1. FeAl3Si2 in Pbcn, (001) surface, ending in half a plane of Al over Al and Si: r2SCAN half the trace of the surface stress tensor (tensile positive) 1.6 N/m
2. Au₂Hf in I4/mmm, No. 139, (001)-oriented surface, Au termination above Hf: r2SCAN half the trace of the surface stress tensor (tensile positive) 3.3 N/m
3. C₂Cr₆N in P-31m, No. 162, (0001)-oriented surface, a half-occupied layer of N termination above 2 Cr: r2SCAN half the trace of the surface stress tensor (tensile positive) -1.5 N/m
4. β-germanium telluride, (110)-oriented surface, a half-occupied layer of GeTe termination above GeTe: r2SCAN+rVV10 half the trace of the surface stress tensor (tensile positive) -0.2 N/m